First-principles data

formula & symmetry & theory & result \\
\hline
Fe-Pd-Au compound FePd$_{6}$Au$_{5}$ & #65 & r²SCAN + SOC & magnetic anisotropy constant 0.12 MJ/m³; magnetic anisotropy energy 0.14 meV per magnetic atom; magnetic anisotropy field 1.1 T; magnetic hardness parameter 1.45; bound on the energy product 14 kJ/m³; spin magnetisation 0.27 T \\
Mg-Mn-Au compound MgMnAu$_{2}$ & #123 & r²SCAN + SOC & magnetic anisotropy constant -2.13 MJ/m³; magnetic anisotropy energy -0.91 meV per magnetic atom; spin magnetisation 0.74 T \\